Computed values

HSE06 (partly with r2SCAN force constants) + T-matrix and Boltzmann transport gives N_O in monoclinic ZrO2 (space group P2_1/c, #14) (threefold O site, charge -1, no free-carrier scattering, 1e20 defects/cm³, averaged over directions) (remark: the same calculation in r2SCAN missed its lab check on dopants that give free carriers; the host's anharmonic force constants fit less well than usual) a phonon thermal conductivity at room temperature with the defect's mass mismatch but unchanged force constants of 11.1 W/(m·K).
harmonic transition-state theory on RPBE//rev-vdW-DF2 gives dissociation of adsorbed HCHO into adsorbed HCO and an adsorbed H atom on Ni-terminated δ-Ni2Si(100) (axes b < a < c) a log₁₀ of the forward rate constant kf (s⁻¹) at 200 °C of 11.1, a log₁₀ of the forward rate constant kf (s⁻¹) at 300 °C of 11.4, a log₁₀ of the forward rate constant kf (s⁻¹) at 400 °C of 11.6, a log10 of the backward rate constant in site⁻¹ s⁻¹ at 300 °C and unit coverages of 9.3 and a log10 of the fraction of gas-phase collisions with the surface that lead to reaction at 300 °C of -2.2.
r2SCAN+rVV10 gives the reaction C5H7O2* + H2O → Hacac + OH* at a full inhibitor layer of acetylacetone (enol) (bound by Hacac + OH* → C5H7O2* + H2O; 2.8 per nm²) on OH-covered Cu2O(100) (5.6 bridging OH per nm²), a model for native Cu oxide (1.43 nm² cell) (remark: this method missed its lab check on layers' densities and losses; a higher saddle may lie on the way; the saddle covers only part of the step; the top comes before the co-reactant splits) a transition-state energy relative to the adsorbed state of 0.84 eV and an apparent activation energy relative to the separated reactants of 0.30 eV.
r2SCAN+rVV10 predicts that the reaction RuCpEt(CO)2 → Ru(C5H5)Et(CO)* + CO (RuCpEt(CO)2 = dicarbonyl(cyclopentadienyl)(ethyl)ruthenium) on amorphous Ta2O5 surface with an OH density of 4.7 nm⁻² (1.27 nm² cell) (remark: one patch of a glass that a learned potential made; the saddle may be that of another motion; the slab has a lower form) has a dTS(Ru–O) of the bond formed in the reaction of 2.23 angstrom, a Ru–C separation at the saddle point for the bond that breaks of 3.31 angstrom and a minimum possible magnitude of the transition state's imaginary frequency of 80 1/cm.
RPBE//rev-vdW-DF2 gives the dissociation of adsorbed Al(CH3CH(CH2)CH3)(CH2CHCH2) into adsorbed Al(CH2CHCH2) and adsorbed CH3CH(CH2)CH3 on Al/Ir-terminated IrAl(110) (remark: this method puts whole depositions too far uphill) a reaction energy with each species adsorbed separately of 0.51 eV.
r2SCAN+rVV10 gives zinc blende AlN with Sc on 37.5% of the cation sites (stress-free, one quasi-random Al30Sc18N48 cell) a unit-cell dimension a of 4.551 angstrom.
ωB97M-V/SMD//B3LYP-D4 with 12 explicit outer waters and a learned potential's vibrations predicts that the conversion of singlet octahedral [InCl3(OH)(H2O)2]⁻ to singlet trigonal bipyramidal [InCl3(OH)(H2O)]⁻ in aqueous solution (balanced by liquid water) (remark: not checked against measurements; unsure by about 10 kJ/mol) has a standard Gibbs free energy change at 25 °C of 2.0 kJ/mol.
r2SCAN+rVV10 gives Ba-doped brookite TiO2 (1 Ba on Ti sites and 1 oxygen vacancy per 8 f.u.) (lowest arrangement found, stress-free, space group P1) (remark: not checked against measurements; the brookite cell is probably only metastable; the brookite cell is partly reconstructed; the brookite cell's phonons weren't tested) an average Ti–ligand bond length of 1.911 angstrom, an effective coordination number of Ti of 5, an average Ba–ligand bond length of 2.641 angstrom and an effective coordination number of Ba of 7.
ωB97M-V//ωB97X-D3(BJ) gives the gas-phase dissociation EtCp → C5H4 (SMILES [C]1C=CC=C1) + C2H5 (parent molecule: ethylcyclopentadienyl radical) (remark: not checked against measurements) a bond cleavage energy at 0 K of 4.45 eV.
optB88-vdW//rev-vdW-DF2 gives on Ir(111), the step Ir(cyclo-CCHCHCHCH)(CH2CHCHCH2)(a) → Ir(CH2CHCHCH2)(a) + cyclo-CCHCHCHCH(a) (remark: this method puts whole depositions too far uphill) a reaction energy with each species adsorbed separately of 0.70 eV.
PBEsol on HSE06 geometries predicts that the mean line of the regular Si atoms inside the amorphous SiO2 in a stack of a-HfO2/a-SiO2 stack (remark: one small model of the interface; the frozen core made Si's shifts 12% too large in test molecules) has an atom-to-atom standard deviation σ of the Si 2p chemical shift (initial state) of 0.20 eV.
r2SCAN meta-GGA predicts that interstitial C near the interface of SiO2 on the polar faces of 4H-SiC (4.2 Å into the 4H-SiC from interface 1, the Si face, (0001), of 4H-SiC against SiO2, bonded to 1 C + 2 Si at charge +2, bonded to 1 C + 3 Si at charge -2, Fermi level at the VBM of 4H-SiC, against graphite) (remark: one site in one model; a lower state of another sort isn't counted; not checked against measurements) has a ΔEf, charge state +1 of 4.72 eV and a ΔEf, charge state 0 of 5.85 eV.
PBEsol (partly with r2SCAN force constants) + T-matrix and Boltzmann transport gives Ir_Si in 3C-SiC (space group F-43m, #216) (charge +1, no free-carrier scattering, 1e20 defects/cm³) (remark: the same calculation in r2SCAN missed its lab check on dopants that give free carriers; the defect's scattering is probably a little low; from a small supercell, whose images affect the defect strongly) a mean defect-induced phonon scattering rate at 2 THz of 6.3 ns⁻¹, a mean defect-induced phonon scattering rate at 3 THz of 430 ns⁻¹, a mean defect-induced phonon scattering rate at 4 THz of 200 ns⁻¹, a mean defect-induced phonon scattering rate at 6 THz of 55 ns⁻¹, a mean defect-induced phonon scattering rate at 8 THz of 78 ns⁻¹ and a mean defect-induced phonon scattering rate at 12 THz of 90 ns⁻¹.
scalar-relativistic LDA gives an isolated pair of neutral I and Tl atoms (lowest electronic state found, relative to the separate atoms) (remark: not checked against measurements; lacks spin-orbit coupling, which matters here) an interatomic potential energy U(r) at r = 2 Å of 2.338 eV, an interatomic potential energy U(r) at r = 2.2 Å of -1.551 eV and an interatomic potential energy U(r) at r = 2.4 Å of -3.339 eV.
HSE06 on r2SCAN+rVV10 geometries gives polar orthorhombic (Pca21) ZrO2 with Ce on 6.25% of the cation sites ((111) film at 0% biaxial strain, one quasi-random Zr30Ce2O64 cell, uniform polarization reversal through the tetragonal structure) (remark: not checked against measurements) a ferroelectric switching barrier of 32.5 meV per formula unit.
optB88-vdW//rev-vdW-DF2 gives SiBr2I2(ads) → SiBr2I(ads) + I(ads) on Si-terminated NbSi2(10-12) (remark: the same calculation in rev-vdW-DF2 missed its lab check) a forward activation barrier from the adsorbed reactant of 0.01 eV and an ETS − E(gas-phase reactant) of -0.83 eV.
r2SCAN molecular dynamics gives a recoiling Hf atom in HfO2 (monoclinic baddeleyite structure, axes a < b < c, β = 99°, bonded to 7 O, 192-atom cell at 0 K, kicked along [1 0.27 -0.19], 39° from pointing at a bonded neighbour, on a line that passes 0.9 Å from the O atom 4.3 Å ahead) (remark: this method missed its lab check in oxides; may be off, as a trajectory didn't conserve energy well; the damage lies in a narrow window, as a stronger kick left none) a threshold displacement energy for any permanent damage of 11.4 eV.
CCSD(T)-corrected RPA+rSE//r2SCAN+rVV10 gives RuO4 on the α-cristobalite SiO2(101) facet with 4.9 Si–CH3 moieties per nm² (coverage 0.61 per nm², intact) (remark: not checked against measurements; at best metastable, as a reacted form is lower in r2SCAN+rVV10) an adsorption energy (negative if bound) of -0.37 eV.
r2SCAN meta-GGA gives an H-occupied O vacancy in amorphous In-Ga oxide with In:Ga = 1:2 (charge +1, with H bonded to Ga at 1.60 Å, In at 1.94 Å, and 2.62 Å from the nearest O) (remark: a learned potential made the glass; this method's wavenumbers just missed their lab check) an ω_max of H (harmonic) of 1893 1/cm and a Bader charge of the hydrogen atom of -0.45 e.
ωB97M-V//ωB97X-D3(BJ) predicts that the gas-phase dissociative electron attachment e⁻ + WCl5(NHMe2) → WCl4(NHMe2) + Cl⁻ (remark: not checked against measurements) has a thermodynamic threshold (T = 0 K) of -1.00 eV.
ωB97M(2)//PBE0-D3(BJ) predicts that the gas-phase reaction SnCl4 + NH3 → SnCl3(NH2) + HCl (remark: not checked against measurements; the saddle lies below the separated products; the barrier from the reactants' complex may be much higher) has a ΔH^‡ at 298 K for one step, referenced to isolated reactants of 63.0 kJ/mol.
transition-state theory on r2SCAN+rVV10 gives the reaction Ti(NMe2)4 → C8H23N4Ti* + H* (by C-H scission; Ti(NMe2)4 = tetrakis(dimethylamido)titanium) at a full inhibitor layer of acetylacetone (enol) (bound by Hacac → C5H7O2* + ½ H2; 2.5 per nm²), less one molecule per cell, on bare ruthenium(0001) (1.57 nm² cell, gas at 10 Pa) (remark: not checked against measurements; with estimated vibrations) a lg(A/s⁻¹) for the forward reaction of the adsorbed reactant, T = 250 °C of 8.1 and a base-10 logarithm of the unimolecular rate constant from the adsorbed state in s⁻¹ at 250 °C of 5.0.
harmonic transition-state theory on optB88-vdW//rev-vdW-DF2 predicts that PH3* dissociation to PH2* + H* at the (110) surface of molybdenum (remark: the same calculation in rev-vdW-DF2 missed its lab check on barriers; no saddle, as the path falls straight to the products; a reactant or product has no intact minimum; further bonds break past the saddle) has a log10 of the backward rate constant in site⁻¹ s⁻¹ at 300 °C and unit coverages of 3.9.
r2SCAN meta-GGA gives interstitial C at the metastable form of the coincidence interface of Al-terminated θ-CuAl2(001) with Ta-terminated WC-type TaN(0001) (most stable site, one solute atom per 1.08 nm², matched at 3:15 surface cells, rotated by 15°, TaN strained by 0.1% and -3.7%) (remark: an idealized interface, with no sites tried inside the TaN; the clean interface may be only metastable) a r_min(C–Al) measured from the solute of 2.01 angstrom and an atomic volume of the C solute (Voronoi) of 10.2 Å3.